crystal & space group & system & method & remark & formation energy E_f [eV] \\
\hline
GaAl3O6 & R3, #146 & V_Ga^{0}, relative to the pure elements, supercell of 40 atoms & PBE & - & 8.39 \\
Ti3MoN2 & Imm2 & neutral B interstitial, under -3% of biaxial strain in the (001) plane ({001} on the underlying tetragonal axes), 30-atom cell, from the pure elements & r2SCAN & - & -0.57 \\
MoN & P3m1 & neutral N interstitial, 36-atom cell, Mo-rich & r2SCAN & doubtful: it includes the strain energy of another functional's geometry & 4.35 \\
HfPdNi2Ge2 & P4mm & neutral Ni-on-Ge antisite (next to 4 Hf, 4 Ni and 1 Pd), 24-atom cell, from the pure elements & PBEsol & - & 0.67 \\